Computed values

Ni(HNO3)(NO3)2 [P1]
functional: r²SCAN+U+rVV10
formation energy per atom: -0.55 eV per atom

Ba5Ni2Bi [I4/mcm]
functional: r2SCAN
formation energy per atom: -0.28 eV per atom

Ag3Hg(AsO4)Te [P212121]
functional: r2SCAN
formation energy per atom: -0.63 eV per atom

Nd3BeAlS7 [P6_3mc]
functional: r2SCAN
formation energy per atom: -1.98 eV per atom

Na3TlLa3YSe8 [R-3m]
functional: r2SCAN
formation energy per atom: -1.91 eV per atom

Ti3CuAu2 [Pmma]
functional: r2SCAN
formation energy per atom: -0.34 eV per atom

KCu3S2 [Fd-3m]
functional: r²SCAN+rVV10
formation energy per atom: -0.51 eV per atom

CaY2Te4 [R-3m]
functional: r²SCAN+rVV10
formation energy per atom: -1.70 eV per atom

PdAsO4 [P2/m]
functional: r2SCAN
formation energy per atom: -0.83 eV per atom

copper(I) selenide [P42_12]
functional: r2SCAN
formation energy per atom: -0.12 eV per atom
observed: Cu2Se (α): formation enthalpy = -59.3 kJ/mol (298.15 K, direct synthesis calorimetry)

CaAlSiN3 [Cc]
functional: r2SCAN
formation energy per atom: -1.53 eV per atom

YCo4Al [Cmmm]
functional: r2SCAN
formation energy per atom: -0.23 eV per atom

Cu5O3 [P-3m1]
functional: r2SCAN
formation energy per atom: -0.47 eV per atom

Ga2O3 [Pbcn]
functional: r2SCAN
formation energy per atom: -2.01 eV per atom
observed: Ga2O3 (C2/m): formation enthalpy = -1080 kJ/mol (298 K)

Cs2Zn5Te6 [P-4m2]
functional: r²SCAN+rVV10
formation energy per atom: -0.65 eV per atom

NiCuAl3 [P3m1]
functional: r2SCAN
formation energy per atom: -0.46 eV per atom

Hf10PdZn3Pb2 [Amm2]
functional: r²SCAN+rVV10
formation energy per atom: -0.22 eV per atom

K2HgTe [Fm-3m]
functional: r²SCAN+rVV10
formation energy per atom: -0.90 eV per atom

BeAl2SiAs4 [I-4]
functional: r2SCAN
formation energy per atom: -0.44 eV per atom

Mg34HgZnSe36 [P-3m1]
functional: r²SCAN+rVV10
formation energy per atom: -1.39 eV per atom

CsLa2PS2 [P63/mmc]
functional: r²SCAN+rVV10
formation energy per atom: -2.07 eV per atom

CsMgBi [Cmcm]
functional: r2SCAN
formation energy per atom: -0.60 eV per atom

AcPd2As2 [I4/mmm]
functional: r2SCAN
formation energy per atom: -0.97 eV per atom

Sc2Te2Se [Fddd]
functional: r2SCAN
formation energy per atom: -1.61 eV per atom

MgRh2In [Fm-3m]
functional: r2SCAN
formation energy per atom: -0.60 eV per atom

Cs6Pd3C4 [R-3]
functional: r2SCAN
formation energy per atom: 0.01 eV per atom

plattnerite (lead dioxide)
functional: HSE06
formation energy per atom: -0.75 eV per atom
observed: formation enthalpy = -277.4 kJ/mol (plattnerite, 298.15 K)

PbSnCl2F4 [Cm]
functional: r²SCAN+rVV10
formation energy per atom: -2.25 eV per atom

Ir2Mo3O12 [Ia-3d]
functional: r²SCAN+U
formation energy per atom: -1.52 eV per atom

Ir10Pt2Au16Be10Cd2Al5 [I4/m]
functional: r2SCAN
formation energy per atom: -0.49 eV per atom

RbLiSe [P4/nmm]
functional: r²SCAN+rVV10
formation energy per atom: -1.39 eV per atom

Zn2Al [P-3m1]
functional: PBEsol
formation energy per atom: 0.01 eV per atom